First-principles data

According to PBEsol on r2SCAN geometries, Cu on Ru's site in amorphous Ru37Ta37N26 (mean over sites) (remark: not checked against measurements; a learned potential made the glass; only 2 sites gave a value) has a substitution energy (against bulk Cu and bulk Ru) of 0.67 eV.
According to RPBE on rescaled rev-vdW-DF2 geometries, Pt_Ir in the first atomic plane of stepped Ir(211) (remark: the same calculation in rev-vdW-DF2 missed its lab check on pure metals) has a substitution energy (Pt taken from solid Pt, Ir returned to solid Ir) of -0.60 eV and a segregation energy (from the like site 4.6 Å deep, negative if this site is favored) of -0.87 eV.